| compound | space group | case | theory | remark | result |
|---|---|---|---|---|---|
| zinc-blende GaP | F-43m | P 2p3/2 core level | HSE06 | - | VBM-referenced binding energy (BE) 127.98 eV |
| tetragonal vanadium nitride | I4_1md | n-type conduction | HSE06+SOC | - | peak thermoelectric power factor per relaxation time at 300 K 22 ×10¹⁰ W/(m K² s); peak thermoelectric power factor per relaxation time at 600 K 73 ×10¹⁰ W/(m K² s); peak thermoelectric power factor per relaxation time at 900 K 120 ×10¹⁰ W/(m K² s) |
| CoGa2Se4 | I-4 | - | r²SCAN | - | isochoric specific heat capacity (298 K) 0.319 J g⁻¹ K⁻¹ |
| BaSn2O3 | Imma | - | r2SCAN+SOC | The undoped crystal's own electrons and holes change the coefficient by 10 μV/K or more up to 10¹⁸ per cm³ at 900 K, and the second set's often at heavier doping and lower temperature too. Those values hang on the gap, and on giving electrons and holes the same relaxation time. r2SCAN usually makes a gap too narrow. HSE06 gives these bands a gap of 1.28 eV | σa/τ (undoped, 600 K) 0.0016 ×10¹⁸ per Ω m s; σa/τ (undoped, 900 K) 0.057 ×10¹⁸ per Ω m s; intrinsic σ/τ along b at 600 K 0.00068 ×10¹⁸ per Ω m s; intrinsic σ/τ along b at 900 K 0.025 ×10¹⁸ per Ω m s; σc/τ (undoped, 600 K) 0.00055 ×10¹⁸ per Ω m s; σc/τ (undoped, 900 K) 0.020 ×10¹⁸ per Ω m s |
| monoclinic chromium sesquisulfide | P2_1/m | - | r²SCAN | - | isochoric specific heat capacity (298 K) 0.545 J g⁻¹ K⁻¹ |
| Rb2TiBr6 | Fm-3m | holes | r2SCAN+SOC | - | thermopower at 600 K for a doping level of 1e+18 cm⁻³ 738 uV/K; thermopower at 600 K for a doping level of 1e+19 cm⁻³ 540 uV/K; thermopower at 600 K for a doping level of 1e+20 cm⁻³ 344 uV/K; thermopower at 600 K for a doping level of 1e+21 cm⁻³ 161 uV/K |
| luberoite (Pt5Se4) | - | calculated at 600 K | r²SCAN | metallic, and in good metals electrons carry most of the heat; by PBEsol, their part is 33 W/(m K) at 300 K; the lattice part leaves out scattering by electrons, so may be too high | lattice thermal conductivity κL of an individual 100 nm crystallite along the a axis 3.6 W/(m K); intragrain lattice thermal conductivity along b for a grain size of 100 nm 4.2 W/(m K); c-axis κph within one 100 nm crystallite 1.4 W/(m K) |
| Ca3CrN4 | Pnma | electrons | r2SCAN+SOC | - | thermopower at 600 K for a doping level of 1e+18 cm⁻³ -669 uV/K; thermopower at 600 K for a doping level of 1e+19 cm⁻³ -471 uV/K; thermopower at 600 K for a doping level of 1e+20 cm⁻³ -276 uV/K; thermopower at 600 K for a doping level of 1e+21 cm⁻³ -107 uV/K |